{"compound": "VMoMnGe", "space_group": "F-43m", "method": "GGA-PBEsol", "remark": "not the ground state", "formation energy per atom [eV/atom]": -0.11}
{"compound": "Sr2Y2O4IBr", "space_group": "P4mm", "system": "SL with (m, n) = (1, 1)", "method": "HSE", "formation energy per atom [eV/atom]": -2.98}
{"compound": "NaAgCu2Zr2S6", "space_group": "C2/m", "system": "2 + 2 superlattice", "method": "r²SCAN", "formation energy per atom [eV/atom]": -1.20}
{"compound": "RuNiAu2", "space_group": "P4mm", "method": "RPA@PBEsol", "remark": "doubtful: it includes the strain energy of another functional's geometry", "formation energy per atom [eV/atom]": 0.21}